When a (100)-oriented YPd₂Si₂ surface [I4/mmm] (12.3 Å film) is calculated with SevenNet-0 (machine-learned potential), the surface energy is 1.2 J m⁻². We ran r2SCAN meta-GGA on a (010)-oriented SbAlTe₃ surface [P2₁/m] (6.1 Å film) and found that its calculated lowest direct band-gap energy E_dir is 1.103 eV. We ran r2SCAN meta-GGA on the (010) surface of Ba2InPbP [P21/m] (4.7 Å film) and found that its VBM depth below vacuum is 2.4 eV. We ran r2SCAN meta-GGA on a (010)-oriented CaMnF₆ surface [C2/m] (11.4 Å film) and found that its magnetization M is 0.4 Bohr magnetons per atom. When a (112̄0)-oriented Y₄CuZn₂Ga surface [R3̄m] (12.4 Å film) is calculated with HSE03, the mean density of states in a window of roughly ±0.2 eV centred on EF is 0.707 states/eV per atom. We ran r2SCAN meta-GGA on Ni₈Cu₃ [C2/m] and found that its E_form is 0.0 eV per atom. When Cl substituting for S (next to 2 Cd and 2 Mg) in Mg3Cd3S2Te4 [P1] (1 in 6) is calculated with GGA-PBEsol, the calculated largest energy gap near the Fermi level is 0.987 eV and the calculated HOMO-LUMO gap is 0.000 eV. We ran HSE06 hybrid DFT on In substituting for Ga in GaAl3N2P2 [P3m1] (1 in 4) and found that its calculated HOMO-LUMO gap is 0.174 eV. We ran r2SCAN+SOC on PtAu₅Zn₂ [Pm] (close pair) and found that its mean density of states in a window of roughly ±0.4 eV centred on EF is 0.330 states/eV per atom. When CsTl2NbTe4 [I-42m] is calculated with SevenNet-l3i5 (machine-learned potential), the volume per atom is 43 A^3/atom. When a substitutional sulfur impurity at the selenium site (site 2 of 4) in wurtz-kesterite Li₂ZnSnSe₄ (1 in 16) is calculated with r2SCAN meta-GGA, the calculated largest energy gap near the Fermi level is 2.099 eV and the calculated HOMO-LUMO gap is 2.099 eV. Experimentally, undoped Li2ZnSnSe4 (monoclinic, Pc) has a band gap of 1.87 eV. We ran r2SCAN meta-GGA on the (110) surface of MgPd2Sb [Fm-3m] (9.1 Å film) and found that its average nearest-neighbor distance is 2.711 angstrom, its film thickness t from the outermost nuclear positions is 7.251 angstrom and its shortest interatomic contact is 2.646 angstrom.